Computed values

| Compound | Symmetry | Case | Functional | Calculated energy gap between occupied and unoccupied states [eV] | net spin magnetization integrated over the cell [μB] | Maximum spin magnetic moment on a single atom [μB] |
|---|---|---|---|---|---|---|
| Se2F | P1 | Cl substituting for Se (site 4 of 4), 4.17% Cl | HISS | 1.205 | 1 | 0.295 |